AM05 run on AlInPSb (space group No. 156) finished: stiffness matrix element C33 = 117.6 GPa, stiffness matrix element C44 = 22.69 GPa, νH = 0.288, HV (empirical estimate) = 4.097 GPa, polycrystalline longitudinal sound velocity = 4.520 km s⁻¹, aggregate shear-wave velocity VS = 2.468 km s⁻¹
r2SCAN+SOC run on VRbN2 (space group No. 227) finished: atomic volume = 17.6 A^3/atom
r2SCAN+rVV10 run on PdFr2F5 (space group No. 123) finished: mean density of states in a window of roughly ±0.2 eV centred on EF = 0.073 states/eV per atom
r2SCAN run on Si5C3 (space group P-4m2) finished: calculated density = 2.744 g/cc, average distance from each atom to its closest neighbor = 2.015 Å, a = 3.290 Å, unit-cell parameter c = 9.866 Å, d_avg (Si site to first-shell neighbours) = 2.169 Å
r2SCAN run on Na2ZrTeO6 (space group R-3) finished: atomic volume = 11.9 A^3/atom
r2SCAN run on WMoO6 (space group P3m1), P3m1 order with 67% unlike pairs finished: hole effective mass (harmonic mean over directions) = 1.934 m_e, energy relative to the R3m ordering = -0.350 meV per atom
PBEsol run on CaAuGa (space group Pnma), +1.8% shear strain between [001] and [100] finished: calculated bandgap energy = 0.00 eV
AM05 run on Ta2SrPb3Se9 (space group No. 164) finished: calculated direct gap Eg,dir = 0.181 eV
SevenNet-0 (machine-learned potential) run on Pt2CoFe3 (space group No. 12) (remark: without LO-TO splitting) finished: highest-frequency Γ mode without LO–TO splitting = 224 1/cm
HSE06 run on Sc4SnSbTe2 (space group P2/m), on the lattice of Sc4SnAsTe2 finished: mean density of states in a window of roughly ±0.2 eV centred on EF = 0.264 states/eV per atom
MACE-MPA-0 (machine-learned potential) run on Al4CoMgO8 (space group No. 216) finished: atomic volume = 9.7 A^3/atom
HSE06 run on Co6NiGe (space group No. 187), -0.75% isotropic strain within the (0001) plane finished: calculated bandgap energy = 0.00 eV
PBEsol run on MnCu2Pt2 (space group No. 166) (remark: not the ground state) finished: aggregate shear-wave velocity VS = 2.304 km s⁻¹, elastic Debye temperature θD = 323.6 K
PBEsol run on In3AlN3Sb (space group P3m1) finished: mean density of states in a window of roughly ±0.2 eV centred on EF = 0.237 states/eV per atom
B3LYP run on ordered ZrI2.5Cl0.5 (space group No. 38) finished: calculated bandgap energy = 0.94 eV
r2SCAN+rVV10 run on BiLa2As (space group No. 123), P = 2 GPa finished: calculated bandgap energy = 0.00 eV
HSE06 run on PbTlBr3 (space group No. 221) finished: E_f = -0.95 eV/atom
PBEsol run on AuZrMg2 (space group No. 139), lattice fixed to that of Mg2ZrCu finished: mean density of states in a window of roughly ±0.2 eV centred on EF = 0.637 states/eV per atom, GH = 35.97 GPa, VRH-averaged elastic modulus E = 96.43 GPa, stiffness matrix element C11 = 136.2 GPa, stiffness matrix element C12 = 71.72 GPa, stiffness matrix element C13 = 94.51 GPa
GW (G0W0 from r2SCAN) run on ZrSn3S4Se4 (space group No. 10) finished: calculated direct gap Eg,dir = 1.519 eV
evGW0@r2SCAN run on scheelite-type barium tungsten oxide (space group No. 88), [001] axis strained by -3.6%, remaining dimensions unchanged finished: calculated bandgap energy = 7.49 eV
HSE06 run on In2NaAgS4 (space group No. 121) finished: calculated direct gap Eg,dir = 2.050 eV
vdW-DF2 run on BiScS3 (space group No. 161), -1% isotropic strain within the (0001) plane finished: calculated bandgap energy = 1.53 eV
r2SCAN run on ordered InP0.4Sb0.6 (space group No. 71) finished: E_f = -0.03 eV/atom
r2SCANh run on K4Zn4As2BiSb (space group I4mm) (remark: doubtful: the run may have ended in a false, metastable or unconverged electronic or spin state) finished: calculated bandgap energy = 0.00 eV